DFT results

Nb4N3 [I4/mmm], Li migration by the vacancy mechanism, on Nb's site, paired with a vacancy of Nb | RPBE on r2SCAN geometries (remark: not checked against measurements) | impurity–vacancy binding energy (positive if attractive) -0.02 eV
hexagonal TaN [P$\bar{6}$2m], vacancy-mediated Ti diffusion, on the Ta sublattice, in a pair with one Ta vacancy | RPBE on r2SCAN geometries (remark: not checked against measurements; may not be converged with the cell's size) | impurity–vacancy binding energy (positive if attractive) -0.19 eV
hexagonal AlTa$_{2}$C [P6$_{3}$/mmc], vacancy-mediated Na diffusion, on the Al sublattice, in a pair with one Al vacancy | RPBE on r2SCAN geometries (remark: not checked against measurements) | impurity–vacancy binding energy (positive if attractive) -0.10 eV
orthorhombic IrSi [Pnma], vacancy-mediated La diffusion, substitutional on the Si site, paired with a Si vacancy, b < a < c setting | optB86b-vdW on r2SCAN geometries (remark: not checked against measurements; may not be converged with the cell's size; the host rearranges differently round the pair and the lone vacancy; in the lowest pair an atom of Ir has filled the Si vacancy and left its own site empty) | impurity–vacancy binding energy (positive if attractive) 2.62 eV
TiSi2 [Cmcm], Cd migration by the vacancy mechanism, on Si's site, paired with a vacancy of Si, axes a < c < b | optB86b-vdW on r2SCAN geometries (remark: not checked against measurements) | impurity–vacancy binding energy (positive if attractive) 0.00 eV
cubic NbC [Fm$\bar{3}$m], vacancy-mediated Cr diffusion, on the Nb sublattice, in a pair with one Nb vacancy | RPBE on r2SCAN geometries (remark: not checked against measurements; the ideal crystal is unstable in this method) | impurity–vacancy binding energy (positive if attractive) 0.08 eV
cubic AlRu [Pm$\bar{3}$m], vacancy-mediated Rh diffusion, on the Ru sublattice, in a pair with one Ru vacancy | PBEsol on r2SCAN geometries (remark: not checked against measurements) | impurity–vacancy binding energy (positive if attractive) 0.05 eV
PtAl2 [Fm-3m], Ge migration by the vacancy mechanism, on Al's site, paired with a vacancy of Al | optB86b-vdW on r2SCAN geometries (remark: not checked against measurements) | impurity–vacancy binding energy (positive if attractive) 0.16 eV
cubic NiSi$_{2}$ [Fm$\bar{3}$m], vacancy-mediated In diffusion, on the Si sublattice, in a pair with one Si vacancy | PBEsol on r2SCAN geometries (remark: not checked against measurements) | impurity–vacancy binding energy (positive if attractive) 0.17 eV
hexagonal HfB$_{2}$ [P6/mmm], vacancy-mediated Sc diffusion, on the Hf sublattice, in a pair with one Hf vacancy | DFT-r2SCAN (remark: not checked against measurements; may not be converged with the cell's size) | impurity–vacancy binding energy (positive if attractive) -0.20 eV
cubic TiC [Fm$\bar{3}$m], vacancy-mediated Ir diffusion, on the C sublattice, in a pair with one C vacancy | DFT-r2SCAN (remark: not checked against measurements) | impurity–vacancy binding energy (positive if attractive) 0.58 eV
tetragonal IrO$_{2}$ [P4$_{2}$/mnm], vacancy-mediated In diffusion, on the Ir sublattice, in a pair with one Ir vacancy | optB86b-vdW on r2SCAN geometries (remark: not checked against measurements) | impurity–vacancy binding energy (positive if attractive) 0.02 eV